DFT results

Within rev-vdW-DF2//r2SCAN+rVV10, the reaction Pd(OCH3)2* → Pd vacancy + Pd(OCH3)2(g) at a top Pd atom (originally bonded to 4 Cl) on (110) face of alpha-PdCl2 (1.55 nm² cell) (remark: not checked against measurements) is found to have a desorption energy of the etch product of 4.47 eV.

Within RPBE//r2SCAN+rVV10, the reaction Ni(CO)* → Ni(CO)(g) at the added Ni atom (originally bonded to 3 Ni) on Ni(111) (one adatom) (1.30 nm² cell) (remark: not checked against measurements) is found to have a desorption energy of the etch product of 1.94 eV.

The reaction Zr(OiPr)3* + F* → Zr vacancy + ZrF(OiPr)3(g) at a top Zr atom (originally bonded to 6 F; already out on the surface, 6.4 Å from its lattice site) on ZrO2(-111) (monoclinic, fluorinated surface, 18.0 F/nm²) (in a rebuilt form of the surface, 1.33 nm² cell) was studied in r2SCAN+rVV10 (remark: not checked against measurements; includes a rearrangement of the surface; the surface has many rebuilt forms, and lower ones may exist; the surface is metastable, as it has a lower form), where its desorption energy of the etch product equals 3.78 eV.

Within RPBE//r2SCAN+rVV10, the reaction FeCl2* + F* → Fe vacancy + FeFCl2(g) at a top Fe atom (originally bonded to 5 F) on 5-fold site on the FeF3(01-12) surface (1.33 nm² cell) (remark: not checked against measurements; a state may be metastable) is found to have a desorption energy of the etch product of 1.05 eV.

The reaction Zr(Me2amd)2* + 2 F* → Zr vacancy + ZrF2(Me2amd)2(g) (Me2amd = N,N'-dimethylacetamidinate) at a top Zr atom (originally bonded to 6 F) on β-ZrF4(-111) (1.80 nm² cell) was studied in HSE06-D3(BJ)//r2SCAN+rVV10 (remark: not checked against measurements), where its desorption energy of the etch product equals 2.43 eV.

Within rev-vdW-DF2//r2SCAN+rVV10, the reaction YH3* → Y vacancy + YH3(g) at a top Y atom (originally bonded to 3 O and 3 F) on fluorinated bixbyite Y2O3(111), with 3.1 F per nm² (1.94 nm² cell) (remark: not checked against measurements) is found to have a desorption energy of the etch product of 8.14 eV.

The reaction La(acnac)3* → La vacancy + La(acnac)3(g) (acnac = 4-iminopent-2-en-2-olate) at a top La atom (originally bonded to 8 Cl) on (10-10) LaCl3 (1.96 nm² cell) was studied in r2SCAN+rVV10 (remark: not checked against measurements; a state may be metastable), where its desorption energy of the etch product equals 4.54 eV.

Within RPBE//r2SCAN+rVV10, the reaction La(CH3CN)2* + 3 F* → La vacancy + LaF3(CH3CN)2(g) at a top La atom (originally bonded to 9 F) on (0001) LaF3 (1.33 nm² cell) (remark: not checked against measurements; a state may be metastable) is found to have a desorption energy of the etch product of 1.41 eV.